Simulation summary

At the r2SCAN+rVV10 level, the etch step (*Si)SiH(OH)2 + HF(g) + H2O(g) → *SiH + H2O(g) + SiHF(OH)2(g) (HF breaking the last Si-Si back bond, with H2O as the proton's relay) on Si(111) covered by 1 ML H (one per top Si atom) (1.15 nm² slab cell) shows a Si-H distance of the newly formed bond in the product of 1.50 Å.